Task: estimate the HSE06@PBE result for a (110) slab of HgTe (mercury telluride) (ca. 7 Å thick, outermost tellurium exchanged for sulfur).
Answer: electron affinity χ 5.3 eV

Task: estimate the HSE06+D3(BJ) result for the (11-20) surface of AgGaSbCl [R3m] (8.7 Å film).
Answer: electron affinity χ 3.5 eV

Task: estimate the PW91 result for the (010) surface of Al6P2As3Sb [Cm] (18.2 Å film).
Answer: electron affinity χ 3.7 eV

Q: What does HSE06@PBE give for the (001) surface of scheelite-type PbWO4 [I41/a] (5.8 Å film) (remark: doubtful: the step to a band edge, which was taken from another method's bands, may not hold here)?
A: The electron affinity χ is 2.8 eV.

Q: What does LDA give for the (11-20) surface of GeSiCSn [#156] (d_slab = 7.4 Å)?
A: The electron affinity χ is 4.5 eV.

Q: What does PBE give for the (11-20) surface of SnSi5 [#156] (7.9 Å film with H-terminated surfaces)?
A: The electron affinity χ is 3.5 eV.

Task: estimate the revPBE+D3(BJ) result for a (001) slab of CdO (cadmium oxide) (ca. 12 Å thick, outermost cadmium exchanged for magnesium).
Answer: electron affinity χ 4.2 eV

Task: estimate the HSE06@PBE result for a sheet of In5GaSe6 [Cm] (2 layers) (remark: doubtful).
Answer: electron affinity χ 4.3 eV

Task: estimate the LDA result for a sheet of In5GaTe6.
Answer: electron affinity χ 4.3 eV

Q: What does LAK give for a 2D sheet of W3S4Se2 [#8] (1 layer thick) (remark: doubtful)?
A: The electron affinity χ is 3.4 eV.

Q: What does r²SCAN give for the (11-20) surface of MgCdSSe [#156] (d_slab = 8.3 Å)?
A: The electron affinity χ is 3.7 eV.

Q: What does LDA give for a 2D sheet of ordered Cd0.5Hg0.5Cl2 [#12] (2-layer-thick film)?
A: The electron affinity χ is 5.4 eV.